First-principles data

When In3AlGaN5 (Cm) is calculated with LDA (remark: doubtful: it includes the strain energy of another functional's geometry), the mixing energy relative to In<sub>3</sub>Ga<sub>2</sub>N<sub>5</sub> and In<sub>3</sub>Al<sub>2</sub>N<sub>5</sub> in the Cm structure is 0.903 meV per atom.